We ran DFT-HSE06 on Tl3SbO3 (space group P-3m1) and found that its calculated band gap is 1.00 eV.
We ran HSE06+D3 on TlPb2O2Br (space group P4mm) and found that its formation energy is -0.96 eV per atom.
We ran r2SCAN+rVV10 on MAX-phase Zr2InN and found that its formation energy is -1.27 eV per atom.
When Pr2MgNi2 (space group P4/mbm) is calculated with DFT-r2SCAN, the formation energy is -0.23 eV per atom.
We ran DFT-r2SCAN on Heusler ScPt2Al and found that its density is 11.98 g/cm³, its energy above competing phases is 80 meV/atom, its cohesive energy is 5.93 eV/atom and its states at Fermi level is 0.42 per eV per atom.
When a (110) slab of LiIr2Al (space group Fm-3m) is calculated with DFT-r2SCAN, the work function is 4.35 eV.
When MnV2O7 (space group C2) is calculated with r2SCAN+U, the magnetic moment is 0.00 μB per atom.
When CaPdH2 (space group P4/mmm) is calculated with DFT-r2SCAN, the magnetic moment is 0.00 μB per atom.
We ran DFT-r2SCAN on BeCd3 (space group P63/mmc) and found that its magnetic moment is 0.00 μB per atom.
We ran PBEsol on TiN: the TiN(001) surface with 3 O added, structure 70cd46 and found that its energy from the start is -1.44 eV.
When cesium nonachlorodibismuthate (space group R3m) is calculated with DFT-r2SCAN, the electronic permittivity by r2SCAN is 3.19.
We ran HSE06 with charged-cell correction on a 4H-SiC crystal grown in hydrogen (10^−1 bar, 2100 °C, anion share 1) with Al incorporated at 10^20.25 cm⁻³ (remark: hydrogen from H2 or its compound with the anion, whichever gives it the lower chemical potential) and found that its acceptor level is 0.213 eV.